Calculated properties

| crystal | symmetry | theory | highest polar LO phonon frequency [cm^-1] |
|---|---|---|---|
| Au2SeS | Cm | r²SCAN and r²SCAN+rVV10 | 338 |
| La2Pt2O5 | P4_2/m | r²SCAN | 611 |
| BaGdCuTe3 | Cmcm | r²SCAN+rVV10 and PBEsol | 170 |
| cubic LaAlO3 | Pm-3m | r²SCAN | 741 |
| α-Ca2P2O7 | - | r²SCAN | 1218 |
| SnSi2O6 | C2/c | r²SCAN | 1210 |
| SrMgZnF6 | P-31c | r²SCAN | 529 |
| CsTiF4 | P4/nmm | r²SCAN+U and HSE06 | 676 |